[HSE06] 4H-SiC (P63mc), boron–carbon defect pair (B_C–C_i), 4H polytype, charge 0, spin 1/2, on the quasi-cubic site of C, about Cs symmetry, nucleus: C with 4 Si at 1.84 to 1.91 Å, 2.62 Å from the atom with the most spin, mean of 2 alike (remark: this charge is never the stable one): carbon-13 contact hyperfine coupling = 19.9 MHz, b(¹³C) (where A∥ = a + 2b) = 2.77 MHz, local spin population from Voronoi analysis = 0.027 electrons, s-orbital spin population in the atom's PAW sphere = 0.003 electrons, l = 1 component of the spin population in the atom's PAW sphere = 0.013 electrons